DFT results

1. Cs2HfI6 [Fm-3m, #225]: HSE06 hybrid DFT calculated band gap 3.1 eV
2. Mn5Al [P-3m1]: r2SCAN meta-GGA calculated band gap 0.0 eV
3. MgO4SnZn [Imma, #74]: HSE06 hybrid DFT calculated band gap 4.0 eV
4. Cu2GeHgS3Se [Cm, #8]: HSE06 hybrid DFT calculated band gap 0.9 eV
5. ReTe8Se7O32 [P1]: HSE06 hybrid DFT calculated band gap 2.6 eV
6. CaFe2O4-type NaO4Ti2: r2SCAN meta-GGA calculated band gap 0.0 eV
7. O5STi [P212121, #19]: an optimally tuned hybrid calculated band gap 4.9 eV
8. Hf6NZr3 [R-3m, #166]: r2SCAN+rVV10 calculated band gap 0.0 eV
9. wolframite InNbO4: DD-r2SCANH with spin-orbit coupling calculated band gap 5.5 eV
10. La15Mo8O48Sc [Cm, #8]: HSE06 hybrid DFT calculated band gap 5.0 eV
11. KP3Zn4 [R-3m, #166]: DD-r2SCANH with spin-orbit coupling calculated band gap 1.3 eV
12. HoRbTe2 [R-3m, #166]: HSE06 hybrid DFT (remark: 4f levels left out) calculated band gap 2.0 eV
13. F2O2W [Pmc21, #26]: G0W0 with spin-orbit coupling calculated band gap 4.9 eV
14. Ca11F12O12Zn [P1, #1]: HSE06 hybrid DFT calculated band gap 5.2 eV
15. CaAlO(BO3) [Ccc2]: DD-RSH-CAM calculated band gap 9.2 eV
16. HgC3NH10I3 [P21/c]: G0W0 with spin-orbit coupling calculated band gap 3.9 eV